DFT results

Crystal  Symmetry  Theory  Excess of the least direct gap over the band gap by DD-r2SCANH [eV]
ordered Hf0.5Zr0.5O2  P2/c  DD-r2SCANH with spin-orbit coupling  0.01